Simulation summary

| Formula | Symmetry | System | Theory | Remark | Result |
|---|---|---|---|---|---|
| RuSn | Pm-3m | - | r2SCAN meta-GGA | - | ruthenium 4d occupation number per atom 7.7; occupied Ru 4d band centre relative to E$_F$ -2.74 eV; tin 5s occupation number per atom 1.2; occupied Sn 5s band centre relative to E$_F$ -8.99 eV; tin 5p occupation number per atom 2.4; occupied Sn 5p band centre relative to E$_F$ -4.93 eV |
| Cu$_2$PdBa | R3m, rhombohedral | - | r2SCAN meta-GGA | metallic, and in good metals electrons carry most of the heat | B/G 2.58; longitudinal sound velocity v$_L$ 3.52 km s⁻¹; shear wave velocity 1.78 km s⁻¹; mean sound velocity v$_m$ 2.00 km s⁻¹; Debye characteristic temperature 211 K; minimum lattice thermal conductivity κ$_{min}$ 0.50 W/m·K |
| CrSc$_2$TeO$_8$ | Cmmm, orthorhombic | - | r2SCAN meta-GGA | - | average Bader volume of Sc 8.2 Å3; average Bader volume of Cr 7.3 Å3; average Bader volume of Te 8.6 Å3; average Bader volume of O 12.9 Å3 |
| PaAgS$_3$ | Pmc2$_1$, orthorhombic | - | r2SCAN meta-GGA | - | N(E$_F$) including spin-orbit coupling 0.05 per eV per atom |
| Al$_3$Pu | R$\bar{3}$m, rhombohedral | - | r2SCAN meta-GGA | - | PDOS(E$_F$) of plutonium 6d orbitals per eV per atom of Pu 0.33; PDOS(E$_F$) of plutonium 5f orbitals per eV per atom of Pu 2.16; PDOS(E$_F$) of aluminum 3p orbitals per eV per atom of Al 0.15 |
| Cu2BiNaF8 | I422, No. 97 | - | HSE06 hybrid DFT | - | calculated direct gap E$_g$^dir 4.99 eV; calculated SOC-corrected band gap 4.79 eV |
| KCdNpCl6 | P-31c | - | r2SCAN+rVV10 | - | enthalpy of formation -2.1 eV atom⁻¹ |
| delta-Y$_2$Si$_2$O$_7$ | Pnma, orthorhombic | - | r2SCAN meta-GGA | - | stiffness matrix element C$_{11}$ 182 GPa; stiffness matrix element C$_{12}$ 76.9 GPa; stiffness matrix element C$_{13}$ 70.1 GPa; stiffness matrix element C$_{22}$ 214 GPa; stiffness matrix element C$_{23}$ 113 GPa; stiffness matrix element C$_{33}$ 178 GPa |
| C$_{16}$H$_{14}$CaO$_8$ | C2/c, monoclinic | - | r2SCAN+rVV10 | - | average Bader volume of Ca 11.7 Å3; average Bader volume of H 5.2 Å3; average Bader volume of C 9.8 Å3; average Bader volume of O 17.6 Å3 |
| SnIn$_2$Zn | P4/mmm, tetragonal | 119Sn Mössbauer resonance | r2SCAN meta-GGA | - | isomer shift at Sn nuclei (CaSnO$_3$ or SnO$_2$ standard) 2.89 mm/s; Sn Mössbauer ΔE$_Q$ -0.13 mm/s; main component V$_{zz}$ of the EFG tensor at Sn 1.59 ×10²¹ V/m²; η of the EFG at Sn 0.00 |
| Ga$_2$Ac$_2$S | R$\bar{3}$m, rhombohedral | - | r2SCAN+rVV10 | - | mean net atomic charge of Ac from Bader analysis 1.67 e; mean net atomic charge of Ga from Bader analysis -0.89 e; mean net atomic charge of S from Bader analysis -1.56 e |
| KCs$_2$At$_3$ | P$\bar{3}$m1, trigonal | - | HSE06 hybrid DFT | - | calculated VBM–CBM gap 4.0 eV |
| Ni$_6$Mg$_6$Ca | Immm, orthorhombic | - | r2SCAN meta-GGA | - | Im ε$_{inter}$ at ħω = 0.5 eV 67; Im ε$_{inter}$ at ħω = 0.75 eV 40; Im ε$_{inter}$ at ħω = 1 eV 30; Im ε$_{inter}$ at ħω = 1.25 eV 26; Im ε$_{inter}$ at ħω = 1.5 eV 22; Im ε$_{inter}$ at ħω = 2 eV 14 |
| Zn$_{10}$LaBa | Pmmm, orthorhombic | - | r2SCAN meta-GGA | - | zinc 3d occupation number per atom 10; occupied Zn 3d band centre relative to E$_F$ -7.55 eV |
| ScNiSn3 | Cmmm | - | r2SCAN meta-GGA | - | lightness (L*) 79; CIELAB red-green coordinate a* 3; b* 2; chroma C* 4 |
| ZnAu$_2$Y | R$\bar{3}$m, rhombohedral | - | r2SCAN meta-GGA | - | width of the hyperbolic frequency range 0.00 eV; average interband ε₂ between 800 and 2500 nm 21 |